Simulation summary

CsKS [R-3m] was studied in mBEEF, where its E$_{form}$ equals -1.21 eV/atom.
sulfuric anhydride [No. 14] ((001) plane strained biaxially by +0.75%) was studied in DD-RSH-CAM, where its theoretical direct band gap equals 10.99 eV.